α-AlF₃ (011̄2) surface with one additional AlF₃ unit on it, ligand transfer F* + SiCl3(CH3) → Cl* + SiFCl2(CH3), which hands Cl to the added Al atom (originally bonded to 5 F), simulation cell with a 1.92 nm² cross-section parallel to the surface
functional: HSE06-D3(BJ)//r²SCAN+rVV10
remark: r2SCAN+rVV10 missed its lab check on barriers; a lower path may exist; the barrier may be largely the molecule's release from another site
activation barrier (from the adsorbed state): 1.59 eV
transition-state energy (relative to the separated reactants): 0.82 eV
reverse barrier (from the adsorbed products): 2.10 eV
overall barrier (largest rise from any state to a later one, desorption included): 1.59 eV

low-density a-InGaZnO₄ (ρ = 5.24 g/cm³), Ga atom (bonded to 4 O; 3.30 Å from the defect) at interstitial H (charge +1; as a hydroxyl; nearest metals Zn at 2.5 Å, Zn at 2.5 Å, In at 2.8 Å, In at 2.8 Å and Ga at 2.9 Å)
functional: r²SCAN
remark: such values missed their lab check; a learned potential made the glass; includes a lasting rearrangement of the glass
quadrupole coupling C_Q of ⁷¹Ga: 17.2 MHz
field-gradient asymmetry η: 0.21

low quartz (O₂Si), tin incorporated on the silicon sublattice neighboring an oxygen vacancy, spin state with total moment 0 μB for defect charge +2 and 1 μB for defect charge +1
functional: r²SCAN
remark: it has rearranged away from the named sites; one charge is never the lowest (negative U); an unsure charge correction; one vibration describes it poorly; such barriers missed their lab check, and real ones can be far lower
classical capture barrier from the configuration-coordinate curves (hole capture at charge +1): 0.18 eV
Marcus capture barrier (hole capture at charge +1): 0.16 eV

wurtzite GaN with Ca on 8.33% of the cation sites and Ti on 8.33% of the cation sites, (0001) film at -2% biaxial strain, one quasi-random Ga40Ca4Ti4N48 cell
functional: r²SCAN+rVV10
remark: not checked against measurements
lattice constant a: 3.174 Å
lattice constant c: 5.277 Å